Simulation summary

With r²SCAN, we obtain for Cu3MnO4 (Pnnm, No. 58) (remark: the magnetic order is undecided) a site magnetic moment (max.) of 2.56 Bohr magnetons, a magnetic polarization J of 0.27 T and an energy of the lowest non-ferromagnetic order relative to the ferromagnetic state of -53.9 meV per magnetic atom.

With r²SCAN, we obtain for GdAl2 (P6_3/mmc, No. 194) a calculated bandgap energy of 0.00 eV.

With r²SCAN, we obtain for Cs2NiSb2 (Cmcm, No. 63) a magnetic moment per atom of 0.00 μB/atom.

With r2SCAN+rVV10, we obtain for CsPbI3 (cesium lead iodide) (Fddd, No. 70) a density of 4.75 g/cm^3, an energy above the convex hull of competing phases of 93 meV atom⁻¹ and a cohesive energy of the solid of 2.75 eV atom⁻¹.

Calculations on CuCoO3 (P1, No. 1) with r2SCAN+U yield a density of 6.30 g/cm^3.

With r²SCAN, we obtain for KLi2TaO4 (Ama2) a density of 4.39 g/cm^3, an energy above the convex hull of competing phases of 22 meV atom⁻¹ and a cohesive energy of the solid of 5.51 eV atom⁻¹.

Calculations on Y6Rh3Si5 (Cm, No. 8) with r²SCAN yield a magnetic moment per atom of 0.00 μB/atom.

Calculations on TmPdGe (Imm2) with GGA-PBE yield an average volume per atom of 19.1 Å^3/atom.

With r2SCAN+rVV10, we obtain for CsRbCl2 (P4/mmm, No. 123) a density of 3.79 g/cm^3, an energy above the convex hull of competing phases of 5 meV atom⁻¹ and a cohesive energy of the solid of 3.36 eV atom⁻¹.

With r2SCAN+rVV10, we obtain for Re2O4Cl5 (P1, No. 1) a density of 4.28 g/cm^3, an energy above the convex hull of competing phases of 6 meV atom⁻¹ and a cohesive energy of the solid of 4.34 eV atom⁻¹.

Calculations on Ir2CdB2 (Fddd, No. 70) with GGA-PBE yield an average volume per atom of 14.2 Å^3/atom.

With r2SCAN+rVV10, we obtain for Pb2MnO4 (Fmm2) a formation energy per atom of -1.57 eV atom⁻¹.

Calculations on Li5Nb3O6F2 (Cm, No. 8) (spin-restricted) with r²SCAN yield an average volume per atom of 10.5 Å^3/atom.

With r²SCAN, we obtain for NaMn2PN4 (I-42m, No. 121) a density of 4.34 g/cm^3, an energy above the convex hull of competing phases of 103 meV atom⁻¹ and a cohesive energy of the solid of 4.35 eV atom⁻¹.

With HSE, we obtain for LiBC (lithium borocarbide) (P6_3/mmc, No. 194) a calculated smallest direct gap of 1.95 eV, a density of 2.19 g/cm^3 and an energy above the convex hull of competing phases of -95 meV atom⁻¹.

With r²SCAN, we obtain for Rb2AgNbS4 (Fddd) a shear modulus μ of 9 GPa and a Young's modulus (Y) of 23 GPa.

With r2SCAN+rVV10, we obtain for double perovskite Cs2BiCuCl6 a formation energy per atom of -1.63 eV atom⁻¹.

With r2SCAN+rVV10, we obtain for Ba2ScVO6 (Fm-3m) (gap: HSE06, wavelength: 589, thickness: 500) a calculated Kane energy at the minimum direct band gap of 0.00 eV.

Calculations on β-RbCrCl3 (C2/m) with GGA-PBE yield an average volume per atom of 28.1 Å^3/atom.

Calculations on Er2Rh3Zn (P-3m1, No. 164) with r²SCAN yield an average volume per atom of 17.1 Å^3/atom.

With HSE, we obtain for Li2SiTeO6 (C2, No. 5) a K_HSE06 of 108 GPa, an elastic shear modulus μ at the HSE06 level of 48 GPa and a Young's modulus calculated with HSE06 of 126 GPa.

Calculations on Ca3Cu (Pnma, No. 62) with GGA-PBE yield a formation energy per atom of -0.07 eV atom⁻¹.

With HSE, we obtain for Cs4Ag2Te3 (C2/c, No. 15) a calculated smallest direct gap of 2.82 eV.

Calculations on Mn(SeO3)2 (manganese(IV) selenite) (P2_1/c, No. 14) with r2SCAN+U yield a formation energy per atom of -1.21 eV atom⁻¹.

With GW (G0W0@r2SCAN), we obtain for Rb2O (rubidium oxide) (Pnma, No. 62) (start: r²SCAN) a calculated bandgap energy of 3.79 eV.

Calculations on RbNbF6 (rubidium hexafluoroniobate) (P4_2/mcm, No. 132) with r²SCAN yield an average volume per atom of 18.4 Å^3/atom.

With r²SCAN, we obtain for Mo2Be10C7 (R-3m, No. 166) a formation energy per atom of -0.24 eV atom⁻¹.

With derived from the RPA on formation and cohesion (on PBEsol's orbitals), we obtain for CrB-type YGe (Cmcm, No. 63) a heat released on formation per unit weight in the random phase approximation of 1.146 kJ/g.

Calculations on Li2InAlTe4 (I-4, No. 82) with HSEsol yield a formation energy per atom of -0.79 eV atom⁻¹.

With r²SCAN, we obtain for CaSm3N (Pm-3m) (remark: 4f moments left out) a magnetic moment per atom of 0.25 μB/atom.

With r2SCAN+rVV10, we obtain for TlBiPd2O6 (Cccm, No. 66) a shear modulus μ of 47.3 GPa and a Young's modulus (Y) of 130 GPa.

Calculations on TlAlTe2 (I-42d, No. 122) with HSE yield a calculated bandgap energy of 2.22 eV.